DFT results

tetragonal Ag8As (space group I4/mmm), point defect Li_Ag (next to 11 Ag and 1 As), on 1 of 24 sublattice sites by DFT-PBEsol => density of states within about 0.4 eV of the Fermi energy 0.298 states/eV per atom
orthorhombic SrI2 (space group Pbca), (010) face, film thickness 7.6 Å by DFT-PBEsol => theoretical minimum direct band gap 3.606 eV